Fe<sub>2</sub>CoPd (P4/mmm, No. 123)
functional: DFT-LDA
magnetic moment per atom: 1.88 μ_B/atom

Sc<sub>2</sub>InAlO<sub>6</sub> (R3, No. 146), ordering with R3 symmetry, 100% of pairs unlike
functional: r2SCAN0
calculated E<sub>gap</sub>: 6.39 eV

La<sub>2</sub>Ag<sub>2</sub>Hf<sub>3</sub>O<sub>10</sub> (I4/mmm, No. 139)
functional: r2SCAN+rVV10
remark: doubtful: it includes the strain energy of another functional's geometry
formation enthalpy: -3.16 eV atom⁻¹

CuAg<sub>7</sub>O<sub>4</sub> (R-3m, No. 166), (10-10) plane strained biaxially by +2%, remaining dimensions unchanged
functional: DFT (PBE)
E<sub>strained</sub> − E<sub>unstrained</sub>: 5.456 meV atom⁻¹
average in-plane stress (σ<sub>xx</sub> + σ<sub>yy</sub>)/2 (tensile > 0): 2.552 GPa

cubic rubidium silicofluoride (Fm-3m, No. 225), uniaxially strained by -0.5% along [001]
functional: DFT (r2SCAN)
minimum optical phonon frequency ω<sub>min</sub> at the Γ point (imaginary modes negative): 83.73 cm^-1
average ε<sub>∞</sub>: 1.887
n<sub>avg</sub> (long-wavelength limit, mean over directions): 1.374
optical birefringence (extraordinary minus ordinary): 0.000
measured: unstrained Rb2SiF6 (Fm-3m): refractive index 1.3534 (at 589 nm)

CaPb<sub>3</sub> (Pm-3m, No. 221), using the LaPb<sub>3</sub> cell parameters
functional: DFT-LDA
remark: doubtful
electronic density of states near the Fermi level (within about 0.2 eV): 0.344 states/eV per atom
average v<sub>F</sub>: 5.617 10⁵ m/s

Cd<sub>2</sub>SnGeO<sub>6</sub> (R3, No. 146)
functional: DFT-LDA
V/N: 11.7 Å3/atom

GeS, sheet, -1.5% uniaxial strain along a shortest lattice vector
functional: DFT (PBE)
minimum optical phonon frequency ω<sub>min</sub> at the Γ point (imaginary modes negative): 90.51 cm^-1